triclinic SnWMoTiS₈ (P1̄, no. 2) by PET-MAD-S 1.6 (machine-learned potential) → Debye temperature from elastic constants 300.8 K
tetragonal PbSnSe₂ (P4/mmm, no. 123) by PET-MAD-S 1.6 (machine-learned potential) → Debye temperature from elastic constants 199.8 K
monoclinic GaAl₃P₄ (Pm, no. 6) by PET-MAD-S 1.6 (machine-learned potential) → Debye temperature from elastic constants 504.2 K
BaSrHfTiO6 (F-43m) by SevenNet-l3i5 (machine-learned potential) → Debye temperature from elastic constants 518.7 K
tetragonal NbAg₂LiS₄ (P4̄2m, no. 111) by PBEsol → Debye temperature from elastic constants 195.6 K
tetragonal CdBaO₂ (P4/mmm, no. 123) by PBE+D3(BJ) → Debye temperature from elastic constants 319.1 K
orthorhombic SnAl₂O₅ (Cmcm, no. 63) by PBEsol → Debye temperature from elastic constants 617.5 K
cubic Cd₄SeS₃ (P4̄3m, no. 215) by r2SCAN → Debye temperature from elastic constants 206.8 K
BaSrZrTiO6 (F-43m) by PBE+U → Debye temperature from elastic constants 570.5 K
zincblende SiGe by SevenNet-l3i5 (machine-learned potential) → Debye temperature from elastic constants 383.1 K
tetragonal Nb₄PbCaBa₂O₁₂ (I4/mmm, no. 139) by SevenNet-0 (machine-learned potential) → Debye temperature from elastic constants 420.9 K
monoclinic Li₄Na₃RbO₄ (Pm, no. 6) by PBEsol → Debye temperature from elastic constants 403.8 K